Computed values

Compound, Symmetry, Case, Theory, Remark, Result
Lu3O, P63/mcm, +0.8% biaxial strain in the (10-10) plane, PBEsol, -, density of states within about 0.2 eV of the Fermi energy 0.923 states/eV per atom; energy relative to the unstrained structure 1.175 meV per atom; ⟨σ_∥⟩ (tension positive) 1.162 GPa
SrMg2Hg6, Immm, -, MACE-MPA-0 (machine-learned potential), doubtful: it relaxed to a cell whose proportions differ from the given one's by over 8%; without LO-TO splitting, highest phonon wavenumber at q = 0 (without LO–TO splitting) 177 cm^-1